Simulation summary

According to rev-vdW-DF2//r²SCAN+rVV10, atomic H adsorbed on Ge(100)-(2×1), with one SH and one H on each dimer, and every SH on the same side of the row (coverage 0.78 per nm²) (remark: not checked against measurements; a bond of the surface opens) has an adsorbate binding energy Eb (more negative = stronger binding) of -1.63 eV and an adsorption energy with respect to 1/2 H2(g) of 0.80 eV.
At the rev-vdW-DF2//r²SCAN+rVV10 level, XeF2 on fluorinated monoclinic ZrO2(-111) with 18.0 F/nm² (coverage 0.75 per nm², intact) (remark: not checked against measurements; the surface is metastable, as it has a lower form; a bond of the surface opens) shows an adsorbate binding energy Eb (more negative = stronger binding) of -0.74 eV.
At the vdW-DF2 level, hexafluorobutadiene adsorbed on bare Ti(0001) (coverage 0.84 per nm², intact) (remark: the same calculation in r2SCAN+rVV10 missed its lab check; at best metastable, as a reacted form is lower in r2SCAN+rVV10) shows an adsorbate binding energy Eb (more negative = stronger binding) of -0.46 eV.
At the ωB97M-V//r²SCAN+rVV10 level, atomic N adsorbed on chlorinated rutile TiO2(110), with 2.6 terminal Cl and 2.6 bridging Cl per nm² (coverage 0.87 per nm²) (remark: not checked against measurements; depends on the slab's thickness; at best metastable, as a reacted form is lower in r2SCAN+rVV10; a bond of the surface opens) shows an adsorbate binding energy Eb (more negative = stronger binding) of -1.09 eV and an adsorption energy with respect to 1/2 N2(g) of 3.92 eV.
At the RPBE//rev-vdW-DF2 level, CH2CHCCH on Al/Ir-terminated IrAl(110) (remark: the same calculation in rev-vdW-DF2 missed its lab check) shows an adsorption energy ΔE_ads (exothermic negative) of -1.78 eV and an E_f (vs. CH4(g), H2(g)) of 5.34 eV.
At the rev-vdW-DF2//r²SCAN+rVV10 level, Zr(NEtMe)4 adsorbed on Si(110), with one H on each top Si atom (coverage 0.60 per nm², intact) (remark: not checked against measurements) shows an adsorbate binding energy Eb (more negative = stronger binding) of -0.67 eV.
According to rev-vdW-DF2//r²SCAN+rVV10, SiCl4 adsorbed on fluorinated MgO(111), with 13.1 bridging F per nm² (coverage 1.09 per nm², intact) (remark: not checked against measurements) has an adsorbate binding energy Eb (more negative = stronger binding) of -0.28 eV.
At the r²SCAN+rVV10//rev-vdW-DF2 level, Cl-precovered Ru(0001) (6.9 Cl per nm²) with adsorbed H2 (1.02 nm² cell) (remark: the same calculation in rev-vdW-DF2 missed its lab check on clean surfaces) shows an adsorption energy ΔE_ads (exothermic negative) of -0.04 eV.
At the HSE06-D3//r²SCAN+rVV10 level, H2S adsorbate on OCH3-modified α-cristobalite SiO2(101) (OCH3: 4.9 nm⁻²) (coverage 0.61 per nm², intact) (remark: not checked against measurements; distant slab atoms move, so it may depend on the cell's size) shows an adsorbate binding energy Eb (more negative = stronger binding) of -0.32 eV.
At the r²SCAN+rVV10 level, O2 adsorbed on the clean NiSi(010) surface, indexed in the Pnma setting with b shortest (coverage 0.89 per nm², intact) (remark: not checked against measurements; the thin slab distorts; the surface is metastable, as it has a lower form; at best metastable, as a reacted form is lower in r2SCAN+rVV10) shows an adsorbate binding energy Eb (more negative = stronger binding) of -3.37 eV.
At the HSE06-D3//r²SCAN+rVV10 level, NiCp2 adsorbed on fluorinated monoclinic HfO2(-111), with 18.3 F per nm² (coverage 0.76 per nm², intact) (remark: not checked against measurements; the surface is metastable, as it has a lower form; a bond of the surface opens) shows an adsorbate binding energy Eb (more negative = stronger binding) of -0.75 eV.
According to optB88-vdW//rev-vdW-DF2, MoF4* on Mo(110) (remark: the same calculation in rev-vdW-DF2 missed its lab check) has an adsorption energy ΔE_ads (exothermic negative) of -4.35 eV and a formation energy w.r.t. Mo(s) + HF(g) + H2(g) of -4.37 eV.